rhombohedral BaRh₂Si [R3̄m] / DFT-LDA / density of states within about 0.2 eV of the Fermi level 0.467 states/eV per atom / mean Fermi velocity 4.488 10⁵ m/s
trigonal Al₂BPAs₂ [P3m1] / MACE-MPA-0 (machine-learned potential) / elastic constant C44 32.73 GPa / Poisson's ratio (Hill average) 0.357 / Vickers hardness (empirical estimate) 4.059 GPa / longitudinal speed of sound in a polycrystal 5.881 km/s / transverse speed of sound in a polycrystal 2.776 km/s / elastic Debye temperature 345.6 K
K2Mg2Si2O7 [P-31m] / DFT-LDA / calculated smallest direct gap 5.154 eV
Cd5SSeTe3 [R3m], +0.8% uniaxial strain along [0001] / Stillinger-Weber (force field) / lowest optical phonon at the zone centre (negative if imaginary) 33.24 cm⁻¹
monoclinic W₅Mo₃ [Pm] / DFT (r2SCAN) / energy of formation 0.11 eV/atom
trigonal Pd₂AgSn₂ [P3̄m1] / AM05 / energy of formation -0.40 eV/atom
CuY3N [Pm-3m] / TM / energy of formation -0.65 eV/atom
trigonal PtSi₄C₄Sn [P3m1] / HSE12s+SOC / density of states within about 0.2 eV of the Fermi level 0.140 states/eV per atom
monoclinic Sr₂AgAuO₄ [C2/m] / hybrid DFT (HSE06) / calculated smallest direct gap 1.899 eV
rhombohedral FrFeF₆ [R3̄m], cell parameters taken from FrRuF₆ / DFT (PBEsol) (remark: without LO-TO splitting) / top optical phonon 663 cm-1
monoclinic CaPb₂Br₂Cl₄ [Cm] / r2SCAN+rVV10 / highest zone-centre vibration of the computed cell 245.5 cm⁻¹ / energy of mixing from CaPb2Br6 and CaPb2Cl6 in the C2/m structure 1.427 meV/atom
tetragonal MgScNO [P4/mmm], at 12 gigapascals / DFT (PBEsol) / calculated band gap 0.67 eV
cubic BaSrAuBi [F4̄3m] / DFT-LDA / elastic constant C44 14.82 GPa / Poisson's ratio (Hill average) 0.310 / longitudinal speed of sound in a polycrystal 2.828 km/s / transverse speed of sound in a polycrystal 1.483 km/s / elastic Debye temperature 156.7 K
rhombohedral ScInN₂ [R3̄m] / DFT (PBEsol) / mean electron mass 0.41 m_e
tetragonal Sr₂HfS₄ [I4/mmm] / PET-OMat-S (machine-learned potential) / volume 26.1 Å³/atom
MgCd2ZnO4 [P3m1] / DFT (r2SCAN) / calculated smallest direct gap 0.552 eV